Simulation summary

PBEsol on rescaled r2SCAN geometries run on Cu in Fm-3m, cleavage through a sheet of Sb on Cu sites in the (111) plane, 4.52 Sb per nm² or 1 per 4 primitive cells of the plane, neutral cell, cut between atomic planes 2.06 Å apart (remark: the same calculation in r2SCAN missed its lab check) finished: relaxed ΔW_sep per Sb atom (bulk-to-surface E_seg, negative if embrittling) = -1.91 eV, relaxed (W_sep − W_sep,pure)/W_sep,pure = -42.2 %